{"formula": "orthorhombic Sc2Ni3Pt3", "sg": "Pmmm, orthorhombic", "xc": "r2SCAN", "site moments (Sc) [μB]": -0.07}
{"formula": "Gd2RhAu", "sg": "Amm2", "xc": "r2SCAN", "site moments (Rh) [μB]": -0.17}
{"formula": "YCo9Ge4", "sg": "I4/mcm", "xc": "r2SCAN", "site moments (Y) [μB]": -0.05}
{"formula": "rhombohedral AlCr3VSe8", "sg": "R3m, rhombohedral", "xc": "r2SCAN", "site moments (Cr) [μB]": 2.86, "site moments (V) [μB]": 1.60}